Simulation summary

According to r²SCAN+D3, AgYTe₂ [#160] has a mass density of 5.93 g/cm^3 and an E_compound − E_competing phases of 24 meV per atom. In experiments on AgYTe2 (trigonal, CuScS2 type, P3m1), the density is 6.6 g/cm³ (X-ray).